First-principles data

r²SCAN+rVV10 on r²SCAN geometries predicts that one impact of a neutral 25 eV Ar atom on F/Si(100) at a coverage of 8.5 atoms/nm² (starting from the clean p(2×2) buckled-dimer surface) (incident along the surface normal, aim point 0.1 Å from the topmost Si, trajectory 0.78 Å from F (1.4 Å above the top) and 0.10 Å from a top Si, T = 0 K, at peak force on the projectile) (remark: not checked against measurements; one trajectory, not a mean) has a relative potential energy (reference: substrate at rest, projectile far from the surface) of 7.41 eV.
PBEsol on r²SCAN geometries gives one impact of a neutral 25 eV Br atom on fluorinated monoclinic HfO₂(1̄11) at a coverage of 18.3 F nm⁻² (normal incidence, b(F) = 1.14 Å and b(Hf) = 1.30 Å, with F 1.0 Å above and Hf 0.5 Å below the top, Ts = 0 K, taken at maximum projectile force) (remark: not checked against measurements; one trajectory, not a mean) a relative potential energy (reference: substrate at rest, projectile far from the surface) of 10.38 eV.